A (11-20) film of Pt2PdTe6 (about 10 Å thick ({10-10} on the underlying hexagonal axes), with S for the outermost Te) was studied in DFT (r2SCAN), where its E_vac − E_F equals 5.60 eV.
Within BEEF-vdW, Au3AgCu2(101) [P4/mmm] (d_slab = 10.9 Å) is found to have an E_vac − E_F of 4.86 eV.
The (100) surface of BaAgGaGe2 [I-4m2] (9.2 Å film) was studied in optB86b-vdW, where its E_vac − E_F equals 3.53 eV.
A film, in (101) orientation, of Mn2Co4Ga2C (approximately 8 Å thick, indexed in the ordered unit cell, with Rh on the outermost Co sites) was studied in DFT (PBEsol), where its E_vac − E_F equals 4.79 eV.
Sc5Pd4Au(101) [P4/mmm] (d_slab = 12.8 Å) was studied in r2SCAN+SOC, where its E_vac − E_F equals 3.68 eV.
MgCoGe(100) [P4/nmm] (d_slab = 5.8 Å) was studied in r2SCAN+rVV10, where its E_vac − E_F equals 4.26 eV.
InTeS(001) [Cmcm] (d_slab = 14.2 Å) was studied in DFT (r2SCAN), where its E_vac − E_F equals 4.92 eV.
Within DFT (r2SCAN), Be6NiZn(11-20) [R-3m] (d_slab = 5.5 Å) is found to have an E_vac − E_F of 5.03 eV.
BaRh2In5(010) [Immm] (d_slab = 15.6 Å) was studied in hybrid DFT (HSE06), where its E_vac − E_F equals 3.58 eV.
Within DFT (PBEsol), a film, in (11-20) orientation, of SrNiSi2 (ca. 10 Å thick, in the ordered crystal's own setting) is found to have an E_vac − E_F of 3.43 eV.
Within DFT (PBEsol), Rh5AgIn4(110) [P4/mmm] (d_slab = 9.0 Å) is found to have an E_vac − E_F of 4.69 eV.
The (110) surface of Hf3Fe2Cu [P4/mmm] (4.4 Å film) was studied in r2SCAN+rVV10, where its E_vac − E_F equals 3.99 eV.
Within hybrid DFT (HSE06), MoPd2Ge3(110) [Pmc21] (d_slab = 10.0 Å) is found to have an E_vac − E_F of 4.65 eV.
Within hybrid DFT (HSE06), HfNbTi2O8(100) [Cmmm] (d_slab = 9.9 Å) is found to have an E_vac − E_F of 4.54 eV.
ScRu2Ga2(100) [P4/mbm] (d_slab = 14.1 Å) was studied in DFT (PBEsol), where its E_vac − E_F equals 4.50 eV.
Within DFT (PBEsol), NiSbO2(010) [C2221] (d_slab = 8.4 Å) is found to have an E_vac − E_F of 4.08 eV.
Within DFT (r2SCAN), BaAg2Al2(100) [I4/mmm] (d_slab = 6.7 Å) is found to have an E_vac − E_F of 3.04 eV.
A film, in (110) orientation, of CaYPt2 (ca. 10 Å thick, in the ordered crystal's own setting) was studied in hybrid DFT (HSE06), where its E_vac − E_F equals 3.13 eV.
The (001) surface of Mn2CuAs2O8 [P-1] (12.3 Å film) was studied in DFT (PBEsol), where its E_vac − E_F equals 5.44 eV.
Within DFT (PBEsol), the (11-20) surface of InGaAs2 [R-3m] (7.7 Å film) is found to have an E_vac − E_F of 4.86 eV.
Within DFT (r2SCAN), UMoC2(001) [Pnma] (d_slab = 16.5 Å) is found to have an E_vac − E_F of 4.81 eV.
Within HSEsol, a nanosheet of Mo3VSe7Te [Cm] (2 monolayers) (remark: doubtful) is found to have an E_vac − E_F of 5.79 eV.
Ti5Se4(101) [I4/m] (d_slab = 6.5 Å) was studied in DFT (PBEsol), where its E_vac − E_F equals 3.57 eV.
BaPt4Si4(100) [I4/m] (d_slab = 8.4 Å) was studied in DFT (PBEsol), where its E_vac − E_F equals 4.28 eV.
The (10-10) surface of Ag5Al [P-62m] (17.1 Å film) was studied in HSEsol, where its E_vac − E_F equals 4.06 eV.
YNiAl3(010) [Pnma] (d_slab = 8.0 Å) was studied in rev-vdW-DF2, where its E_vac − E_F equals 4.22 eV.
LaPt2Zn4(001) [P42/mnm] (d_slab = 10.5 Å) was studied in DFT (r2SCAN), where its E_vac − E_F equals 3.97 eV.
Within r2SCAN+SOC, Ti3Ir2Zn3(10-10) [P-62m] (d_slab = 6.0 Å) is found to have an E_vac − E_F of 4.13 eV.
Within N12-SX, a film, in (001) orientation, of BaSnCuSe3 (approximately 9 Å thick, indexed in the ordered unit cell, with Te on the outermost Se sites) (remark: doubtful) is found to have an E_vac − E_F of 4.76 eV.
Within DFT (PBEsol), WNi8(001) [I4/mmm] (d_slab = 7.1 Å) is found to have an E_vac − E_F of 5.01 eV.
Within DFT (r2SCAN), MgTaIr2(110) [P4/mmm] (d_slab = 8.5 Å) is found to have an E_vac − E_F of 4.71 eV.
Within DFT (LDA), a neutral Sn vacancy (V_Sn) in a sheet of MnSnS4 (periodic cell with 36 atoms) is found to have an E_vac − E_F of 6.05 eV.